DFT results

[AMSET without the carriers' screening of phonons (r2SCAN's bands fitted to HSE06's, with spin-orbit coupling)] Ga2Te3 (Cc): Seebeck coefficient with 10¹⁹ holes per cm³ at 600 K by AMSET = 296 μV/K, rate at which polar phonons scatter holes in the pure crystal at 600 K = 81.4 per ps, share of polar phonons in the pure crystal's scattering of holes at 600 K = 90 %, conductivity with 10¹⁹ holes per cm³ at 600 K by AMSET = 55 S/cm
[AMSET without the carriers' screening of phonons (r2SCAN's bands fitted to HSE06's, with spin-orbit coupling)] HgZnTe2 (R3m), temperature: 600, bands: hse06, carriers: holes, doping: 19: Seebeck coefficient with 10¹⁹ holes per cm³ at 600 K by AMSET = 292 μV/K, peak power factor with holes at 600 K by AMSET = 11.5 μW/(cm K²), peak power factor with holes at 600 K by AMSET along the best axis = 13.5 μW/(cm K²), ratio of the best axis's peak power factor with holes at 600 K by AMSET to the worst axis's at that doping = 1.8, peak figure of merit with holes at 600 K for an assumed lattice = 0.38
[AMSET without the carriers' screening of phonons (r2SCAN's bands fitted to HSE06's, with spin-orbit coupling)] Cu2TiSe3 (C222), temperature: 600, bands: hse06, carriers: holes, doping: 19: Seebeck coefficient with 10¹⁹ holes per cm³ at 600 K by AMSET = 543 μV/K, peak power factor with holes at 600 K by AMSET = 10.2 μW/(cm K²), peak power factor with holes at 600 K by AMSET along the best axis = 18.2 μW/(cm K²), ratio of the best axis's peak power factor with holes at 600 K by AMSET to the worst axis's at that doping = 2.9, peak figure of merit with holes at 600 K for an assumed lattice = 0.46
[AMSET without the carriers' screening of phonons (r2SCAN's bands fitted to HSE06's, with spin-orbit coupling)] CdI (P63/mmc), temperature: 600, bands: hse06, carriers: holes, doping: 19: Seebeck coefficient with 10¹⁹ holes per cm³ at 600 K by AMSET = 410 μV/K, peak power factor with holes at 600 K by AMSET = 3.6 μW/(cm K²), peak power factor with holes at 600 K by AMSET along the best axis = 8.3 μW/(cm K²), ratio of the best axis's peak power factor with holes at 600 K by AMSET to the worst axis's at that doping = 6.1, peak figure of merit with holes at 600 K for an assumed lattice = 0.19
[AMSET without the carriers' screening of phonons (r2SCAN's bands fitted to HSE06's, with spin-orbit coupling)] Rb2In6As4Se (Fmm2), temperature: 600, bands: hse06, carriers: holes, doping: 19: Seebeck coefficient with 10¹⁹ holes per cm³ at 600 K by AMSET = 428 μV/K, peak power factor with holes at 600 K by AMSET = 4.6 μW/(cm K²), peak power factor with holes at 600 K by AMSET along the best axis = 5.9 μW/(cm K²), ratio of the best axis's peak power factor with holes at 600 K by AMSET to the worst axis's at that doping = 1.5, peak figure of merit with holes at 600 K for an assumed lattice = 0.25
[AMSET without the carriers' screening of phonons (r2SCAN's bands fitted to HSE06's, with spin-orbit coupling)] BiGeTe3 (R-3), temperature: 600, bands: hse06, carriers: holes, doping: 19: Seebeck coefficient with 10¹⁹ holes per cm³ at 600 K by AMSET = 434 μV/K, peak power factor with holes at 600 K by AMSET = 15.4 μW/(cm K²), peak power factor with holes at 600 K by AMSET along the best axis = 17.4 μW/(cm K²), ratio of the best axis's peak power factor with holes at 600 K by AMSET to the worst axis's at that doping = 1.5, peak figure of merit with holes at 600 K for an assumed lattice = 0.66
[AMSET without the carriers' screening of phonons (r2SCAN's bands fitted to HSE06's, with spin-orbit coupling)] Cu2HgTiTe4 (P-42m), temperature: 600, bands: hse06, carriers: holes, doping: 19: Seebeck coefficient with 10¹⁹ holes per cm³ at 600 K by AMSET = 348 μV/K, peak power factor with holes at 600 K by AMSET = 12.5 μW/(cm K²), peak power factor with holes at 600 K by AMSET along the best axis = 13.4 μW/(cm K²), ratio of the best axis's peak power factor with holes at 600 K by AMSET to the worst axis's at that doping = 1.1, peak figure of merit with holes at 600 K for an assumed lattice = 0.52
[AMSET without the carriers' screening of phonons (r2SCAN's bands fitted to HSE06's, with spin-orbit coupling)] NaMg3NbAs4 (P-43m), temperature: 600, bands: hse06, carriers: holes, doping: 19: Seebeck coefficient with 10¹⁹ holes per cm³ at 600 K by AMSET = 491 μV/K, peak power factor with holes at 600 K by AMSET = 10.7 μW/(cm K²), peak power factor with holes at 600 K by AMSET along the best axis = 10.7 μW/(cm K²), ratio of the best axis's peak power factor with holes at 600 K by AMSET to the worst axis's at that doping = 1.0, peak figure of merit with holes at 600 K for an assumed lattice = 0.51
[AMSET without the carriers' screening of phonons (r2SCAN's bands fitted to HSE06's, with spin-orbit coupling)] Ag2HgSiTe4 (I-4), temperature: 600, bands: hse06, carriers: holes, doping: 19: Seebeck coefficient with 10¹⁹ holes per cm³ at 600 K by AMSET = 384 μV/K, peak power factor with holes at 600 K by AMSET = 13.7 μW/(cm K²), peak power factor with holes at 600 K by AMSET along the best axis = 14.0 μW/(cm K²), ratio of the best axis's peak power factor with holes at 600 K by AMSET to the worst axis's at that doping = 1.0, peak figure of merit with holes at 600 K for an assumed lattice = 0.56
[AMSET without the carriers' screening of phonons (r2SCAN's bands fitted to HSE06's, with spin-orbit coupling)] α-RuP4 (P21/c), temperature: 600, bands: hse06, carriers: holes, doping: 19: Seebeck coefficient with 10¹⁹ holes per cm³ at 600 K by AMSET = 473 μV/K, peak power factor with holes at 600 K by AMSET = 81.9 μW/(cm K²), peak power factor with holes at 600 K by AMSET along the best axis = 126.6 μW/(cm K²), ratio of the best axis's peak power factor with holes at 600 K by AMSET to the worst axis's at that doping = 2.2, peak figure of merit with holes at 600 K for an assumed lattice = 2.00
[AMSET without the carriers' screening of phonons (r2SCAN's bands fitted to HSE06's, with spin-orbit coupling)] CuAuWTe4 (Ama2): Seebeck coefficient with 10¹⁹ holes per cm³ at 600 K by AMSET = 409 μV/K, rate at which polar phonons scatter holes in the pure crystal at 600 K = 21.7 per ps
[AMSET without the carriers' screening of phonons (r2SCAN's bands fitted to HSE06's, with spin-orbit coupling)] MgCd2ZnSb4 (Pc), temperature: 600, bands: hse06, carriers: holes, doping: 19: Seebeck coefficient with 10¹⁹ holes per cm³ at 600 K by AMSET = 287 μV/K, peak power factor with holes at 600 K by AMSET = 18.1 μW/(cm K²), peak power factor with holes at 600 K by AMSET along the best axis = 23.2 μW/(cm K²), ratio of the best axis's peak power factor with holes at 600 K by AMSET to the worst axis's at that doping = 1.8, peak figure of merit with holes at 600 K for an assumed lattice = 0.62
[AMSET without the carriers' screening of phonons (r2SCAN's bands fitted to HSE06's, with spin-orbit coupling)] CdZn2Te3 (Cc), temperature: 600, bands: hse06, carriers: holes, doping: 19: Seebeck coefficient with 10¹⁹ holes per cm³ at 600 K by AMSET = 368 μV/K, peak power factor with holes at 600 K by AMSET = 13.0 μW/(cm K²), peak power factor with holes at 600 K by AMSET along the best axis = 13.4 μW/(cm K²), ratio of the best axis's peak power factor with holes at 600 K by AMSET to the worst axis's at that doping = 1.1, peak figure of merit with holes at 600 K for an assumed lattice = 0.52
[AMSET without the carriers' screening of phonons (r2SCAN's bands fitted to HSE06's, with spin-orbit coupling)] AgAuGaAlTe4 (I-4), temperature: 600, bands: hse06, carriers: holes, doping: 19: Seebeck coefficient with 10¹⁹ holes per cm³ at 600 K by AMSET = 329 μV/K, peak power factor with holes at 600 K by AMSET = 15.4 μW/(cm K²), peak power factor with holes at 600 K by AMSET along the best axis = 15.6 μW/(cm K²), ratio of the best axis's peak power factor with holes at 600 K by AMSET to the worst axis's at that doping = 1.0, peak figure of merit with holes at 600 K for an assumed lattice = 0.53
[AMSET without the carriers' screening of phonons (r2SCAN's bands fitted to HSE06's, with spin-orbit coupling)] Ga2Te5 (P21/c): Seebeck coefficient with 10¹⁹ holes per cm³ at 600 K by AMSET = 492 μV/K, rate at which polar phonons scatter holes in the pure crystal at 600 K = 163.7 per ps, share of polar phonons in the pure crystal's scattering of holes at 600 K = 75 %
[AMSET without the carriers' screening of phonons (r2SCAN's bands fitted to HSE06's, with spin-orbit coupling)] Cd2NiO4 (C2/m), temperature: 600, bands: hse06, carriers: holes, doping: 19: Seebeck coefficient with 10¹⁹ holes per cm³ at 600 K by AMSET = 515 μV/K, peak power factor with holes at 600 K by AMSET = 2.1 μW/(cm K²), peak power factor with holes at 600 K by AMSET along the best axis = 5.3 μW/(cm K²), ratio of the best axis's peak power factor with holes at 600 K by AMSET to the worst axis's at that doping = 29.6, peak figure of merit with holes at 600 K for an assumed lattice = 0.12